First-principles data

| Crystal | Case | Method | d_min(H_molecule–F_inhibitor) [Å] | Vertical distance of the precursor's Hf above the undisturbed layer's highest heavy atom [Å] | net Bader charge of the adsorbed molecule [e] |
|---|---|---|---|---|---|
| bare Ru(0001) | tetrakis(dimethylamido)hafnium adsorbed on a full inhibitor layer of CF3C2H4SH (bound by CF3C2H4SH → C3H4SF3* + ½ H2; 5.7 per nm²), 1.57 nm² cell | r2SCAN+rVV10 | 2.51 | 3.8 | 0.19 |